Simulation summary

r2SCAN predicts that Ca2 Cu1 Ga3 (No. 8) has an imaginary dielectric function ε2 (interband only) at 0.5 eV of 23, an imaginary dielectric function ε2 (interband only) at 0.75 eV of 29, an imaginary dielectric function ε2 (interband only) at 1 eV of 29, an imaginary dielectric function ε2 (interband only) at 1.25 eV of 22, an imaginary dielectric function ε2 (interband only) at 1.5 eV of 20 and an imaginary dielectric function ε2 (interband only) at 2 eV of 22.
r²SCAN+rVV10 gives C₁₄H₁₀F₂N₂ (No. 14) a C11 of 17.2 GPa, a C12 of 5.0 GPa, a C13 of 8.6 GPa, a C22 of 45.5 GPa, a C23 of 11.9 GPa and a C33 of 17.1 GPa.
r2SCAN gives Ba5Ta2O9Cl2 (P63/mmc) a modulus of rigidity (G) of 21.5 GPa, an elastic modulus (E) of 57.1 GPa, a Poisson coefficient of 0.33, a crystal density of 5.45 g/cc, an incompressibility K of 55.2 GPa and a universal elastic anisotropy index of 1.9.
r²SCAN+U predicts that Cl6 Cs3 U1 (No. 14) has a C46 of -1.6 GPa.